r²SCAN gives the (112̄0) surface plane of rhombohedral InSbSe₂ (space group R3̄m) (14.6-Å-thick slab) a work function of 4.1 eV.
TASK predicts that the (100) surface plane of tetragonal ThIrSi₃ (space group I4mm) (8.5-Å-thick slab) has a work function of 3.8 eV.
GGA-PBEsol gives the (112̄0) surface plane of trigonal BaCaZn₂Ge₂ (space group P3̄m1) (8.7-Å-thick slab) a work function of 3.2 eV.
GGA-PBEsol gives the (101̄0) surface plane of hexagonal Nb₆FeAs₂ (space group P6̄2m) (6.1-Å-thick slab) a work function of 4.3 eV.
HSE gives the (100) surface plane of monoclinic Ru₄NiSi₅ (space group C2/m) (11.7-Å-thick slab) a work function of 5.0 eV.
GGA-PBEsol gives the (010) surface plane of orthorhombic YRhGa (space group Pnma) (8.5-Å-thick slab) a work function of 3.8 eV.
GGA-PBEsol predicts that the (100) surface plane of tetragonal UOS (space group P4/nmm) (5.6-Å-thick slab) (remark: doubtful) has a work function of 4.3 eV.
r²SCAN predicts that the (110) surface plane of tetragonal RhCu₄Al₅ (space group P4/m) (4.6-Å-thick slab) has a work function of 4.3 eV.
v2-sregTM predicts that a (101̄0)-oriented slab of RhIn₂ (ca. 13 Å thick) has a work function of 4.2 eV.
GGA-PBEsol predicts that the (110) surface plane of tetragonal Y₅CuTe₄ (space group I4/m) (20.1-Å-thick slab) has a work function of 3.5 eV.
GGA-PBEsol predicts that the (100) surface of La3PdGe3 (space group Imm2) (10.6 Å film) has a work function of 3.1 eV.
GGA-PBEsol gives the (100) surface of SrMgGaGe2 (space group I-4m2) (8.6 Å film) a work function of 3.5 eV.
HSE gives the (001) surface plane of monoclinic Ba₃Pd₃Cu (space group C2/m) (14.9-Å-thick slab) a work function of 2.4 eV.
HSE predicts that a (001)-oriented slab of Nb₈Pd (approx. thickness: 14 Å, orientation: {110} (parent cubic basis), substitution: Ta for outermost Nb) has a work function of 4.9 eV.
r²SCAN predicts that the (101̄1) surface plane of hexagonal Ti₃Al (space group P6₃/mmc) (10.1-Å-thick slab) has a work function of 4.0 eV.
HSE12s predicts that a (110)-oriented slab of LaYAgCu (about 8 Å thick, with cadmium in place of the outermost silver) has a work function of 3.3 eV.
r²SCAN+SOC gives the (100) surface plane of tetragonal Ta₃Al₂ (space group P4/mbm) (10.4-Å-thick slab) a work function of 4.3 eV.
HSEsol gives the (101) surface of Sr2BiF2 (space group I4/mmm) (15.5 Å film) (remark: doubtful) a work function of 2.0 eV.
r²SCAN gives the (0001) surface of Ag3Zn3In (space group P63/m) (7.0 Å film) a work function of 4.5 eV.
r²SCAN+SOC gives the (110) surface of Ti3AuAl2 (space group P4/mmm) (8.0 Å film) a work function of 4.2 eV.
SCAN+rVV10 gives a Ga substitutional on Si in a sheet of InSiTe₃ (on 1 of 6 sublattice sites) a work function of 5.5 eV.
GGA-PBEsol gives a sheet of Zr2TaS6 a work function of 5.3 eV.
r²SCAN predicts that the (101) surface plane of tetragonal V₈Pt (space group I4/mmm) (8.6-Å-thick slab) has a work function of 3.8 eV.
rMS-RPBEl predicts that the (11-20) surface of La2PtPd (space group R-3m) (4.2 Å film) has a work function of 3.0 eV.